First-principles data

HSE12 gives RhSn2 (Cmce) (under biaxial strain of +1% in the (010) plane) a DOS near EF (about ±0.4 eV) of 0.271 states/eV per atom, a strain energy of 2.608 meV/atom and a direction-averaged in-plane stress σip (positive for tension) of 2.118 GPa.
GGA-PBEsol gives CoPd2Ni9 (I4/mmm) (ordered I4/mmm structure with 56% unlike-atom pairs) a volume per atom of 11.1 Å³/atom.